BaAu5 [P6/mmm, no. 191], r2SCAN structure | HSE06 | specific Sharvin conductance, (0001) plane: 0.677 ×10¹⁵ S/m² | specific Sharvin conductance, (10-10) plane: 0.451 ×10¹⁵ S/m² | specific Sharvin conductance, (11-20) plane: 0.471 ×10¹⁵ S/m² | specific Sharvin conductance, (10-11) plane: 0.630 ×10¹⁵ S/m²
surface decomposition of HCN* to CH* + N* on the Al termination of RuAl(100) | harmonic transition-state theory on optB88-vdW//rev-vdW-DF2 (remark: the same calculation in rev-vdW-DF2 missed its lab check on barriers) | log10 of the forward rate constant in s⁻¹ at 200 °C: -2.5 | log10 of the forward rate constant in s⁻¹ at 300 °C: 0.3 | log10 of the forward rate constant in s⁻¹ at 400 °C: 2.3 | base-10 logarithm of the per-site reverse rate constant in s⁻¹ at 300 °C and unit coverages: 1.6 | log10 of the reaction probability per gas-surface collision at 300 °C: -4.2
free pair of neutral iron and iridium atoms, lowest electronic state found, classical scattering by the repulsive part of the potential, by centre-of-mass energy | scalar-relativistic LDA (remark: not checked against measurements) | momentum-transport cross section for collisions at 100 eV: 3.93 Å² | momentum-transport cross section for collisions at 300 eV: 2.65 Å² | momentum-transport cross section for collisions at 1000 eV: 1.56 Å² | momentum-transport cross section for collisions at 3000 eV: 0.875 Å²
amorphous Si3N4 film surface with NH2 and NH site densities of 4.3 and 4.3 nm⁻², respectively, tris(acetylacetonato)ruthenium adsorbed on a full inhibitor layer of acetic acid (bound by AcOH + NH2* → C2H3O2* + NH3; 4.3 per nm²), 1.16 nm² cell | transition-state theory on HSE06-D3(BJ)//r2SCAN+rVV10 (remark: not checked against measurements; crowded by its periodic images; one patch of a glass that a learned potential made; the slab has a lower form; with estimated vibrations) | Arrhenius activation energy of molecular desorption at 250 °C: 0.93 eV | 150 °C rate constant for desorption as the intact molecule, as log10(k/s⁻¹): 8.2 | 250 °C rate constant for desorption as the intact molecule, as log10(k/s⁻¹): 10.4 | 350 °C rate constant for desorption as the intact molecule, as log10(k/s⁻¹): 11.8
substrate-free HfO2 film 6 cation layers thick, cut parallel to the (001) plane of the tetragonal P42/nmc crystal, indexed on a 3.6 × 3.6 × 5.2 Å cell, with 2 H2O taken up on each face per 25 Å² cell | r2SCAN+rVV10 (remark: not checked against measurements; the film left that phase as it relaxed, and what it became depends on the search) | surface excess energy per unit area relative to the parent crystal and gaseous H2O at 0 K, averaged over both sides: -0.365 J/m^2 | excess energy over the bulk monoclinic (P21/c) polymorph and free H2O molecules at 0 K: 31.4 meV per cation
decomposition of surface-bound CH2NHC to surface-bound CHNHC and hydrogen adatom on Ni(111) | harmonic transition-state theory on rev-vdW-DF2 (remark: this method missed its lab check on barriers) | log10 of the forward rate constant in s⁻¹ at 200 °C: 7.1 | log10 of the forward rate constant in s⁻¹ at 300 °C: 8.2 | log10 of the forward rate constant in s⁻¹ at 400 °C: 9.0 | base-10 logarithm of the per-site reverse rate constant in s⁻¹ at 300 °C and unit coverages: 7.9
a free-standing (111) film of 5 cation layers cut from monoclinic (P21/c) Hf0.5Zr0.5O2, Hf and Zr in alternate planes, with 1 × (3 O replaced by 2 N) on each face per 49 Å² cell | r2SCAN+rVV10 (remark: not checked against measurements) | Δd_1,2/d_bulk (cation layers counted from the higher-vacuum-level face): -1.0 % | Δd_2,3/d_bulk (cation layers counted from the higher-vacuum-level face): 0.0 % | Δd_3,4/d_bulk (cation layers counted from the higher-vacuum-level face): 0.2 % | Δd_4,5/d_bulk (cation layers counted from the higher-vacuum-level face): -2.5 %
Si-terminated hexagonal MoSi2(10-11) with an adsorbed layer of SiH3, 1.07 nm² cell | RPBE//rev-vdW-DF2 (remark: not checked against measurements) | mean reaction energy per adsorbate for forming the adlayer from SiH4(g) and H2(g), at 0.9 nm⁻²: -0.27 eV | mean reaction energy per adsorbate for forming the adlayer from SiH4(g) and H2(g), at 2.8 nm⁻²: -0.13 eV | mean reaction energy per adsorbate for forming the adlayer from SiH4(g) and H2(g), at 3.7 nm⁻²: -0.08 eV
subsurface interstitial H under the Cu(111) surface, the most weakly bound atom of an adsorbed layer of 9.9 H atoms/nm² (5 per cell), with the others left on the surface, most stable site up to 2.15 Å deep | rev-vdW-DF2 | maximum host displacement Δr_max due to all H atoms in the cell: 0.16 Å | substrate deformation energy per supercell caused by all its H atoms: 0.27 eV
HF-promoted aqueous hydrolysis of SiH3-Cl at the Si-Cl bond, 3 further explicit waters, etchant at 1 mol/L, associative path | LC-ωPBE-D3(BJ)/SMD//B3LYP-D4 (remark: this method missed its lab check; no saddle was found, so a constrained structure stands in for it) | Gibbs free energy of the first transition state (Si-O bond formation) relative to the separated reactants at 25 °C: 27.5 kJ mol⁻¹
interstitial O in amorphous In-Ga-Zn oxide (In:Ga:Zn = 4:2:3), at a site where it rests at charge 0 as a peroxide ion, with O bonded to Ga at 1.96 Å, Zn at 2.07 Å, and O bonded to Zn at 2.19 Å, In at 2.29 Å, In at 2.37 Å | HSE06 (relaxed in HSE06) (remark: a learned potential made the glass; not checked against measurements, and a related check on crystals missed; one site in one model) | effective correlation energy U_eff: -0.95 eV
elementary step SiH3N(C(CH3)(NCH3))(CH3)* → SiH3* + Me-amd* on CsCl-structured RuSi(110) with mixed Ru/Si termination, Me-amd: N,N'-dimethylacetamidinate | RPBE//rev-vdW-DF2 (remark: it probably has a faster way to split) | forward barrier E_a,fwd, referenced to the adsorbed reactant: 0.90 eV | apparent activation barrier, referenced to the gas-phase reactant: 0.14 eV
clean (100) facet of TiN, ordered monolayer of the thiol C12H26S (R-SH → RS* + ½ H2, R = dodecyl), 4.48 molecules per nm², 2 per cell | optB88-vdW on rev-vdW-DF2 geometries (remark: not checked against measurements) | reaction energy per molecule relative to the uncoated surface and gas-phase molecules (negative = favorable): -2.63 eV
TiOsGe [Ima2, no. 46], r2SCAN structure, axes c < a < b | HSE06 | a-axis ρ₀λ figure of merit in the constant-mean-free-path approximation: 35.6 ×10⁻¹⁶ Ω m² | product of bulk resistivity and electron mean free path for current along b, with constant mean free path: 92.4 ×10⁻¹⁶ Ω m² | product of bulk resistivity and electron mean free path for current along c, with constant mean free path: 93.5 ×10⁻¹⁶ Ω m² | ρλ product (constant mean free path, from the direction-averaged conductivity): 60.4 ×10⁻¹⁶ Ω m²
amorphous In-Ga-Zn oxide (In:Ga:Zn = 5:1:3), O atom (neighbours In at 2.10 Å (which has 5 O), In at 2.12 Å (6 O), Zn at 2.13 Å (5 O), In at 2.14 Å (6 O)), defect-free, quenched sample 4, 1 eV broadening, energy scale calibrated to ZnO's measured peak | r2SCAN with half a core hole (remark: not checked against measurements; a learned potential made the glass) | O K-edge absorption intensity at the top of peak 1 of 2 (as a cross section): 1.20 Mb | cross section at the 2nd of 2 maxima in the O K-edge NEXAFS: 1.05 Mb
the gas-phase ion-pair formation e⁻ + SnFCl → SnF⁺ + Cl⁻ + e⁻ | r2SCAN-D4//ωB97X-D3(BJ) (remark: not checked against measurements) | minimum energy thermochemically required for the reaction at 0 K: 7.86 eV
c-CH(SiH2)CHCHCHCH on CoSi2(110) with mixed Co/Si termination | rev-vdW-DF2 (remark: this method missed its lab check) | formation energy relative to SiH4(g), CH4(g) and H2(g): 4.16 eV
diamond cubic Si [Fd-3m], Au on Si's site next to interstitial C, charge -2, spin 1/2, about Cs symmetry, nucleus: Au with 5 Si at 2.42 to 2.52 Å, part of the defect, 3.48 Å from the atom with the most spin | HSE06 (remark: transition-metal guests' couplings missed their lab check) | isotropic part of the ¹⁹⁷Au hyperfine tensor: -3.26 MHz | ¹⁹⁷Au anisotropic hyperfine coupling b (A_∥ = a + 2b): 0.78 MHz
O-covered Mo(110) (0.50 ML, threefold sites, 2×1), surface O atom (bonded to H and 3 Mo; donating an H bond to O; 0.2 Å above the adsorbate-free surface's top heavy atom) beside reacted MeSO3H (split into CH3O3S (on Mo) and H (on O)), coverage 0.89 per nm² | r2SCAN ΔSCF on r2SCAN+rVV10 geometries (remark: its lab check passed, but had no case like this; other products may be lower) | O 1s core-level binding energy (CLBE, Fermi-level reference, aligned to one measured peak): 532.15 eV
CNC(CH3)NCO on the (111) surface of iridium | rev-vdW-DF2 | sum of net atomic Bader charges over the adsorbate: -0.63 e | ΔWF on adsorption, 1.03 nm² per adsorbate: -0.35 eV | largest harmonic frequency of the adsorbed species: 3072 cm⁻¹
hydroxylated monoclinic ZrO2(-111), with 4.5 bridging OH per nm², bis(ethylcyclopentadienyl)ruthenium adsorbed on a full inhibitor layer of ethanol (bound by EtOH + OH* → C2H5O* + H2O; 4.5 per nm²), 1.33 nm² cell | transition-state theory on ωB97M-V//r2SCAN+rVV10 (remark: not checked against measurements; with estimated vibrations) | Arrhenius activation energy of molecular desorption at 250 °C: 0.76 eV | 150 °C rate constant for desorption as the intact molecule, as log10(k/s⁻¹): 9.2 | 250 °C rate constant for desorption as the intact molecule, as log10(k/s⁻¹): 10.9 | 350 °C rate constant for desorption as the intact molecule, as log10(k/s⁻¹): 12.1
interstitial H in amorphous Ga-Zn oxide (Ga:Zn = 5:1), 174-atom sample no. 5 | r2SCAN + transition-state theory (remark: a learned potential made the glass; not checked against measurements) | isotope ratio of diffusion coefficients D_H/D_D at T = 100 °C: 2.7 | isotope ratio of diffusion coefficients D_H/D_D at T = 200 °C: 2.0 | isotope ratio of diffusion coefficients D_H/D_D at T = 300 °C: 1.8 | isotope ratio of diffusion coefficients D_H/D_D at T = 400 °C: 1.7
Mg-Nb co-doped wurtzite GaN with 8.33% Mg and 4.17% Nb on the cation sites, stress-free, one quasi-random Ga42Mg4Nb2N48 cell, uniform polarization reversal through the layered hexagonal structure | PBEsol (remark: not checked against measurements) | polarization reversal barrier: 368.6 meV per formula unit | energy of the switched state referenced to the as-built state, dopants staying on the same sites: 3.4 meV per formula unit | P_s = ΔP/2 along the c axis: 130.3 μC/cm²
the reaction CH3C(CH2)(CH3)NH2* → CH3C(CH)(CH3)NH2* + H* on Ru(0001) | r2SCAN+rVV10//rev-vdW-DF2 (remark: the same calculation in rev-vdW-DF2 missed its lab check) | forward barrier E_a,fwd, referenced to the adsorbed reactant: 0.36 eV